When In2SeS (P-3m1) is calculated with PBEsol+D3 (remark: doubtful: it includes the strain energy of another functional's geometry), the formation energy is -0.54 eV/atom.
We ran r2SCAN+rVV10 on a freestanding sheet of Hf4PtS8Se2 and found that its formation energy is -1.44 eV/atom.
When orthorhombic perovskite barium zirconium trisulfide is calculated with PET-OMat-S (machine-learned potential), the formation energy is -1.83 eV/atom.
When Fe4Ni (C2/m) is calculated with DFT (PBEsol), the formation energy is 0.04 eV/atom.
We ran PBE+D3(BJ) on a freestanding sheet of TaNbSe2Te2 (Cm) (1 layer) and found that its formation energy is -0.47 eV/atom.
We ran DFT-LDA on ZnCdSe2O6 (P21/c) and found that its formation energy is -1.27 eV/atom.
We ran optB88-vdW on TiMoN2O2 (C2/m) (remark: doubtful: it includes the strain energy of another functional's geometry) and found that its formation energy is -1.86 eV/atom.
When InGaAl2O6 (R32) is calculated with DFT (PBE), the formation energy is -2.27 eV/atom.